Calculated properties

Task: estimate the DFT (PBEsol) result for S grain-boundary diffusion in fcc Ag along the Σ5 (310)[001] symmetric tilt boundary (remark: the same calculation in r2SCAN missed its lab check).
Answer: S–V pair migration energy along [001] (Ag sites) 0.40 eV, S–V pair migration energy along [1-30] (Ag sites) 0.57 eV and migration energy of the S interstitial or interstitialcy along [001] 0.33 eV